## montroydite (mercury oxide) [Pnma, No. 62], uniaxially strained by -2.4% along [010]
r2SCAN+D3(BJ) results
remark: doubtful: two programs disagree under rev-vdW-DF2
electron effective mass m*: 1.32 m_0

## LaLuCu2O4 (lanthanum lutetium copper oxide) [P-3m1, No. 164]
GGA-PBEsol results
electron effective mass m*: 0.77 m_0

## CrRbTe2O8 [P-3, No. 147]
GGA-PBEsol results
remark: doubtful: the gap is so narrow that the bands may be inverted
electron effective mass m*: 0.57 m_0

## YGa3Al2N6 (yttrium gallium aluminum nitride) [C222, No. 21]
r²SCAN results
electron effective mass m*: 0.25 m_0

## Ga2BPAs2 [Imm2, No. 44], (001) in-plane biaxial strain of +3%, no out-of-plane cell relaxation
vdW-DF-cx results
electron effective mass m*: 0.29 m_0

## BiMoN3 (bismuth molybdenum nitride) [Ama2, No. 40], uniaxially strained by +2% along [100]
SCAN results
electron effective mass m*: 0.37 m_0

## K2NiF4-type dicalcium germanate [I4/mmm, No. 139]
DFT-LDA results
electron effective mass m*: 0.43 m_0

## NaAg3HfTe4 (sodium silver hafnium telluride) [P-43m, No. 215], uniaxially strained by +1.6% along [001]
r²SCAN results
electron effective mass m*: 1.48 m_0

## TiMnIrGe (titanium manganese iridium germanide) [F-43m, No. 216]
HISS results
electron effective mass m*: 0.52 m_0

## La2TaNbO8 [C2]
DFT-LDA results
remark: doubtful
electron effective mass m*: 3.04 m_0

## Zn3MgTeSe3 [Cm, No. 8]
GGA-PBEsol results
electron effective mass m*: 0.11 m_0

## Ta2Y3N5O2 [I4/mmm, No. 139]
GGA-PBEsol results
electron effective mass m*: 0.11 m_0

## C6F4Br2 [P2_1/c, No. 14]
HSE06+D3(BJ) results
electron effective mass m*: 0.62 m_0

## ZnPbSSe [P6_3mc, No. 186]
SCAN results
electron effective mass m*: 0.97 m_0

## K4InBrCl4 [Cm]
SOGGA results
remark: doubtful
electron effective mass m*: 0.63 m_0

## NaZnCoH6 [P312]
HSEsol results
electron effective mass m*: 0.86 m_0

## ULa2O6 (uranium lanthanum oxide) [P-3m1, No. 164]
MS0 results
electron effective mass m*: 4.42 m_0

## tetragonal perovskite strontium tin oxide, -3% (001) biaxial strain
HSE results
electron effective mass m*: 0.31 m_0

## GaSe2 [P1], +2.4% uniaxial strain along [100]
HSE results
electron effective mass m*: 0.25 m_0

## C6H2Br2N2O [P2_12_12_1, No. 19], at 2 gigapascals
rVV10 results
electron effective mass m*: 3.52 m_0

## MgCu2GeS2Se2 [C2, No. 5]
DFT-LDA results
electron effective mass m*: 0.08 m_0

## BeMgO2 (beryllium magnesium oxide) [I-42d, No. 122]
mBJ results
electron effective mass m*: 0.49 m_0

## MgGa2HfN4 (magnesium gallium hafnium nitride) [P2/m, No. 10]
GGA-PBEsol results
electron effective mass m*: 0.42 m_0

## magnesium indium selenide [P-42m, No. 111]
HSE results
electron effective mass m*: 0.17 m_0